Calculated properties

## ZnInGaO4 (R3m), ordered model, (1 Zn + 3 In)-coordinated O site
r²SCAN results
on-site force constant of O along the softest direction: 9.9 eV/Å²
on-site force constant of O along the intermediate principal axis: 9.9 eV/Å²
maximum principal value of the onsite force-constant tensor Φ_ii of the oxygen atom: 16.4 eV/Å²